When a surface Al atom (bonded to 5 O; 2.4 Å below the adsorbate-free surface's top heavy atom) beside reacted BCl3 (split into BCl2 (on Al and O) and Cl (on Al)) on bare non-crystalline Al<sub>2</sub>O<sub>3</sub> (adsorbed at an areal density of 0.90/nm²) is calculated with r²SCAN+rVV10 (remark: one small patch, and a learned potential made the glass; other products may be lower), the shortest Al–O bond length is 1.81 Å and the longest Al–O bond is 1.88 Å.